Calculated properties

DFT-PBE run on ordered In0.5Ga0.5N in P-4m2 finished: frequency of the lowest Γ-point optical mode (negative values denote imaginary frequencies) = 144.2 cm-1
PET-OMat-S (machine-learned potential) run on 4H-carborundum in P6_3mc, -1.6% axial strain in the [0001] direction finished: frequency of the lowest Γ-point optical mode (negative values denote imaginary frequencies) = 191.5 cm-1
PBE+D3(BJ) run on SrAu2 in P6/mmm, -1.5% biaxial strain in the (0001) plane finished: frequency of the lowest Γ-point optical mode (negative values denote imaginary frequencies) = 46.52 cm-1
DFT-r2SCAN run on alpha-GeTe in R3m, +1.6% biaxial strain in the (11-20) plane finished: frequency of the lowest Γ-point optical mode (negative values denote imaginary frequencies) = 104.0 cm-1
DFT-PBEsol run on ZrSe2 (zirconium(IV) selenide), isolated sheet, uniaxial ε = +1.2% along the shortest lattice translation finished: frequency of the lowest Γ-point optical mode (negative values denote imaginary frequencies) = 102.7 cm-1
DFT (LDA) run on Zn2MgSe3 in P3m1 finished: frequency of the lowest Γ-point optical mode (negative values denote imaginary frequencies) = 24.02 cm-1
PET-MAD-S 1.6 (machine-learned potential) run on Pb3GeSn2 in P3m1 finished: frequency of the lowest Γ-point optical mode (negative values denote imaginary frequencies) = 22.33 cm-1
PET-OMat-S (machine-learned potential) run on In3PSb2 in Imm2 finished: frequency of the lowest Γ-point optical mode (negative values denote imaginary frequencies) = 42.48 cm-1
GFN1-xTB (tight binding) run on GeSi2 in Imma, pressure: 1.5 GPa finished: frequency of the lowest Γ-point optical mode (negative values denote imaginary frequencies) = 84.56 cm-1
PET-MAD-S 1.6 (machine-learned potential) run on antiperovskite InSc3N, (001) plane strained biaxially by -1.5% finished: frequency of the lowest Γ-point optical mode (negative values denote imaginary frequencies) = 154.2 cm-1
DFT-PBE run on C11b Ni2Ta finished: frequency of the lowest Γ-point optical mode (negative values denote imaginary frequencies) = 169.1 cm-1
PET-OMAD-S (machine-learned potential) run on Ga4NP3 in P-4m2, shear strain of +4.5% between the [100] and [001] directions finished: frequency of the lowest Γ-point optical mode (negative values denote imaginary frequencies) = 78.51 cm-1
SevenNet-0+D3(BJ) (machine-learned potential) run on Hf2PbCaO6 in P4/mmm finished: frequency of the lowest Γ-point optical mode (negative values denote imaginary frequencies) = -194.6 cm-1
DFT-PBE run on HgAl2S4 in Fd-3m finished: frequency of the lowest Γ-point optical mode (negative values denote imaginary frequencies) = 64.85 cm-1, birefringence (ne − no) = 0.000
PET-OMat-S (machine-learned potential) run on ordered Cd0.5Zn0.5Se in P3m1 finished: frequency of the lowest Γ-point optical mode (negative values denote imaginary frequencies) = 42.47 cm-1
PBE+D3(BJ) run on Mg3ZnO4 in Pm-3m finished: frequency of the lowest Γ-point optical mode (negative values denote imaginary frequencies) = 169.3 cm-1
MACE-MPA-0 (machine-learned potential) run on Li2SbNbO6 in R-3, [0001] axis strained by +1.5%, remaining dimensions unchanged finished: frequency of the lowest Γ-point optical mode (negative values denote imaginary frequencies) = 144.7 cm-1
DFT-PBEsol run on CdO (cadmium monoxide) in F-43m, +1.5% biaxial strain in (001), no Poisson relaxation finished: frequency of the lowest Γ-point optical mode (negative values denote imaginary frequencies) = 311.2 cm-1
PET-OMat-S+D3(BJ) (machine-learned potential) run on Al3P2As in Imm2 finished: frequency of the lowest Γ-point optical mode (negative values denote imaginary frequencies) = 103.0 cm-1
GFN1-xTB (tight binding) run on hcp copper finished: frequency of the lowest Γ-point optical mode (negative values denote imaginary frequencies) = 65.79 cm-1
DFT-r2SCAN run on D019 GaTi3, [11-20] axis strained by +1.5%, remaining dimensions unchanged finished: frequency of the lowest Γ-point optical mode (negative values denote imaginary frequencies) = 138.9 cm-1
PET-MAD-S 1.6 (machine-learned potential) run on rock-salt scandium(III) nitride in Fm-3m, (111) plane strained biaxially by +3% finished: frequency of the lowest Γ-point optical mode (negative values denote imaginary frequencies) = 311.7 cm-1
SevenNet-0 (machine-learned potential) run on AlGa2Cu3O6 in C2/m finished: frequency of the lowest Γ-point optical mode (negative values denote imaginary frequencies) = 62.99 cm-1
DFT (LDA) run on Hf2SiGe in Pmmm finished: frequency of the lowest Γ-point optical mode (negative values denote imaginary frequencies) = 70.47 cm-1
DFT-PBEsol run on 2H-Si0.5Ge0.5, +2.4% axial strain in the [11-20] direction finished: frequency of the lowest Γ-point optical mode (negative values denote imaginary frequencies) = 63.81 cm-1
DFT-PBE run on Cu2ZnHfSe4 in I-42m finished: frequency of the lowest Γ-point optical mode (negative values denote imaginary frequencies) = 37.53 cm-1
DFT (LDA) run on Ga3NP2 in P3m1 finished: frequency of the lowest Γ-point optical mode (negative values denote imaginary frequencies) = 70.94 cm-1
PET-OMat-S (machine-learned potential) run on Al4CuRu in P4/nmm, (001) plane strained biaxially by -2% finished: frequency of the lowest Γ-point optical mode (negative values denote imaginary frequencies) = 60.08 cm-1
AM05 run on wurtzite cadmium monosulfide in P6_3mc finished: frequency of the lowest Γ-point optical mode (negative values denote imaginary frequencies) = 46.83 cm-1
MACE-MPA-0 (machine-learned potential) run on PtIrMoW in Pmm2 finished: frequency of the lowest Γ-point optical mode (negative values denote imaginary frequencies) = 89.00 cm-1
BLYP run on AgLaO2 in P6_3/mmc, pressure: 5 GPa finished: frequency of the lowest Γ-point optical mode (negative values denote imaginary frequencies) = 21.28 cm-1, one-third of the trace of the high-frequency dielectric tensor = 4.615, isotropically averaged refractive index n(λ → ∞) = 2.148, birefringence (ne − no) = -0.019
DFT-PBEsol run on NbRu2Ti in Fm-3m finished: frequency of the lowest Γ-point optical mode (negative values denote imaginary frequencies) = 178.5 cm-1